{"compound": "GaAsO4", "space_group": "C2221", "system": "at 600 K", "method": "r2SCAN", "κ_L along a [W/mK]": 2.6, "lattice thermal conductivity κ_l in the b direction [W/mK]": 2.7, "lattice thermal conductivity along the c axis [W/mK]": 4.5}
{"compound": "Li2CN2", "space_group": "I4/mmm", "system": "at 600 K", "method": "r2SCAN", "κ_L along a [W/mK]": 11, "lattice thermal conductivity κ_l in the b direction [W/mK]": 11, "lattice thermal conductivity along the c axis [W/mK]": 7.7}